Simulation summary

MgHfIrZn (F-43m); DFT-PBEsol; density of states within about 0.2 eV of the Fermi level 0.549 states/eV per atom; mean Fermi velocity 4.873 10⁵ m/s; shear modulus (Hill average) 51.45 GPa; Young's modulus (Hill average) 138.0 GPa; elastic constant C11 177.7 GPa; elastic constant C12 128.2 GPa
InGa3P3Sb (R3m), on the lattice of InAl3P3Sb; DFT (r2SCAN); lowest optical phonon at the zone centre (negative if imaginary) 45.93 cm⁻¹
orthorhombic beryllium silicon nitride (Pna2_1, No. 33), +1.6% (001) biaxial strain; DFT-PBEsol (remark: without LO-TO splitting); highest zone-center phonon frequency 904 cm-1
monoclinic CuSn (P2_1/m, No. 11); DFT (r2SCAN); mean distance from the Cu site to its 8 nearest neighbours 2.717 Å
CsLiZrF6 (P312); DFT-PBEsol (remark: without LO-TO splitting); highest zone-center phonon frequency 568 cm-1
orthorhombic Ru2PtCuAl4 (C222, No. 21); DFT-PBEsol; elastic Debye temperature 405.7 K
rhombohedral HfSn2Se6 (R-3, No. 148), +1.2% axial strain in the [11-20] direction; BEEF-vdW; energy relative to the unstrained cell 0.916 meV/atom; uniaxial stress, positive in tension 0.820 GPa
NbTiGe (I4/mmm); DFT (r2SCAN); density 7.218 g/cm³; mean distance to the nearest neighbour 2.652 Å; lattice constant a 3.668 Å; lattice constant c 14.59 Å; mean distance from the Ti site to its 12 nearest neighbours 2.829 Å
Mg2ZnCo2O5 (Imm2); DFT (r2SCAN); largest spin moment on one atom 2.505 μB
AgCuTlInTe4 (I-4); PET-OMat-S (machine-learned potential); volume 34 Å³/atom
rhombohedral YAgOS (R-3m, No. 166); DFT (LDA); formation energy -2.3 eV/atom
tetragonal CsKIn2Pb2 (P4mm, No. 99); MACE-MPA-0 (machine-learned potential); bulk modulus 14 GPa
monoclinic Ti5In (P2/m, No. 10); DFT-PBEsol; volume 17 Å³/atom
cubic Ru2Si (Fm-3m, No. 225); MS1; density of states within about 0.2 eV of the Fermi level 1.096 states/eV per atom; mean Fermi velocity 5.063 10⁵ m/s
tetragonal MoPtAl2 (P4/mmm, No. 123), biaxially strained by -3% in the (001) plane, cell otherwise fixed; HSEsol+SOC (remark: without LO-TO splitting); highest zone-center phonon frequency 396 cm-1
Li2PtH6 (Fm-3m); TPSSh; calculated band gap 3.8 eV